## amorphous HfO2 between TiN(001) electrodes with 5.2 more O per nm², Ti atom (bonded to 2 O at 1.74 to 1.86 Å and 2 N at 1.96 to 2.00 Å; 1.6 Å from the defect's centre; 1.0 Å outside the electrode's outer plane) at a Ti vacancy (in the electrode's outer plane) in a stack
LAK ΔSCF on r²SCAN geometries results
remark: atoms' shifts narrowly missed their lab check; one small model of the interface; the stack has a lower, rebuilt form; atoms move off their sites
core-level Ti 2p binding-energy shift (relative to the same atom without the defect): 0.22 eV